DFT results

formula & symmetry & theory & volume, as a learned potential alone relaxes it [Å³ per atom] & formation energy, as a learned potential alone relaxes it [eV per atom] & energy above rivals, as a learned potential alone relaxes it [meV per atom] \\
\hline
Cu$_{3}$As & Pmmn, orthorhombic & the learned potential PET-MAD, at its own relaxed structure and not DFT's & 12.80 & 0.069 & 69 \\
LuZrPd$_{2}$ & P4/nmm, tetragonal & a learned potential, which relaxed it where DFT didn't & 19.03 & -0.817 & 13 \\
Ti$_{5}$Ta$_{2}$C$_{2}$N$_{6}$ & I4/mmm, tetragonal & a learned potential, which relaxed it where DFT didn't & 10.32 & -1.354 & 111 \\
Zr2TiTc & Fm-3m & the learned potential PET-MAD, at its own relaxed structure and not DFT's & 18.41 & -0.082 & 192 \\
AuBi₂Te₅ & R3̄m, #166 & the learned potential PET-MAD, at its own relaxed structure and not DFT's & 31.98 & -0.144 & 68 \\
SrMo$_{2}$N$_{3}$ & P$\bar{6}$m2, hexagonal & a learned potential, which relaxed it where DFT didn't & 11.33 & -0.531 & 157 \\
ZrVSe & P4/nmm & the learned potential PET-OMATPES, at its own relaxed structure and not DFT's & 19.75 & -0.507 & 532 \\
Bi$_{2}$CdS$_{4}$ & P3m1, trigonal & a learned potential, which relaxed it where DFT didn't & 24.94 & -0.333 & 114 \\
Ir$_{3}$Bi$_{8}$ & R$\bar{3}$, rhombohedral & a learned potential, which relaxed it where DFT didn't & 26.28 & 0.136 & 137 \\
HfSeS & P2/m & a learned potential, which relaxed it where DFT didn't & 31.11 & -1.602 & 73 \\
SmScPd & P$\bar{6}$2m, hexagonal & a learned potential, which relaxed it where DFT didn't & 23.18 & -0.596 & 38 \\